Simulation summary

- Sr2PdCu3Sn4 (P-4m2), neutral palladium antisite on the tin site (site 2 of 3), supercell of 30 atoms: r2SCAN+D3(BJ)-ATM DOS within ~0.4 eV of E_F 0.409 states/eV per atom
- Cu2HgSnS2Te2 (Fmm2), substitutional gallium on the mercury site, site fraction 1/4: PBEsol DOS within ~0.4 eV of E_F 0.218 states/eV per atom
- Pt5Sn2 (P4/mmm): GAM DOS within ~0.4 eV of E_F 0.288 states/eV per atom
- Ca2PtAu (Amm2), substitutional palladium on the platinum site, site fraction 1/6: PBEsol DOS within ~0.4 eV of E_F 0.384 states/eV per atom
- NbRh2Zn (I4/mmm), neutral rhodium vacancy, supercell of 32 atoms: SG4 DOS within ~0.4 eV of E_F 0.466 states/eV per atom
- UPdGa (P31m), neutral uranium vacancy, supercell of 27 atoms: HSE06 DOS within ~0.4 eV of E_F 0.465 states/eV per atom, spin polarization ratio near the Fermi energy 4.36 %, total spin moment m_s of the cell 18.74 μB, largest local spin magnetic moment μ_spin 2.052 μB
- γ'-MoC (P63/mmc), V substituting for Mo (site 1 of 2), 1 in 16: r²SCAN DOS within ~0.4 eV of E_F 0.445 states/eV per atom
- Zr4AuIn3 (P4/mmm), substitutional sodium on the zirconium site (next to 8 In and 4 Zr), site fraction 1/16: r²SCAN DOS within ~0.4 eV of E_F 0.621 states/eV per atom